DFT results

r2SCAN+rVV10 run on ScNiPdIn [F-43m] finished: density of electronic states g(E) within roughly 0.2 eV on either side of the Fermi level = 0.531 states/eV per atom, Fermi-surface average of v_F = 5.825 10⁵ m/s
MACE-MPA-0 (machine-learned potential) run on SrLa2HfO6 [R3] finished: elastic constant C44 = 45.64 GPa, ν_VRH = 0.306, isotropic aggregate V_P = 5.107 km s⁻¹, S-wave velocity of the polycrystalline material = 2.699 km s⁻¹, Debye temperature Θ_D from the average sound velocity = 354.4 K
DFT (PBEsol) run on MgLaPd2 [P4/mmm] finished: mean atomic volume = 19.6 Å^3/atom
DFT (PBEsol) run on Ti2Cd [C2/m] (remark: doubtful: the average over energy may be far from the value at the Fermi level itself, and can even change the other way) finished: density of electronic states g(E) within roughly 0.4 eV on either side of the Fermi level = 0.778 states/eV per atom
PET-OMat-S (machine-learned potential) run on Ni3Pd3In2Sn4 [Imm2] finished: bulk modulus K = 107 GPa
HSE06+D3(BJ) run on InAlTeS2 [Cm] (remark: doubtful: the cell and its end members may not have kept one structure) finished: mixing enthalpy with respect to C2/m InAlS3 and C2/m InAlTe3 = 56.17 meV/atom
DFT (PBEsol) run on SnC [Imm2], using the GeC cell parameters finished: calculated energy band gap = 0.00 eV
EAM (force field) run on Ti2PtAg [P4/mmm] finished: Voigt–Reuss–Hill shear modulus = 31.73 GPa, E_Hill = 87.82 GPa, elastic constant C11 = 143.1 GPa, elastic constant C12 = 104.5 GPa, elastic constant C13 = 124.6 GPa, elastic constant C33 = 160.7 GPa
DFT (PBEsol) run on Mn3RhAs [P-4m2] finished: density of electronic states g(E) within roughly 0.4 eV on either side of the Fermi level = 0.894 states/eV per atom, frequency of the highest optical mode at Γ in the computed cell = 303.1 cm-1, largest atomic spin magnetic moment = 2.859 Bohr magnetons
DFT (PBEsol) run on Rb2LiBi [Cmcm], under biaxial strain of -1% in the (001) plane finished: mean atomic volume = 39.6 Å^3/atom
DFT (LDA) run on BiSb3S6 [Cm], under 0.5 GPa finished: calculated energy band gap = 0.19 eV
mBEEF run on La2CrCoO6 [R-3] (remark: doubtful: it includes the strain energy of another functional's geometry) finished: heat of formation = -2.79 eV per atom
DFT (PBEsol) run on Cd2Zn3S2Se3 [R3m] finished: Debye temperature Θ_D from the average sound velocity = 247.4 K
DFT (LDA) run on Sn6SiO8 [F-43m] (remark: doubtful) finished: harmonic mean of the directional hole effective masses = 1.514 m₀
DFT (r2SCAN) run on SbInO3 [Pnma] finished: heat of formation = -1.50 eV per atom
AK13 run on CsZnTlF4 [I4mm] finished: calculated energy band gap = 5.85 eV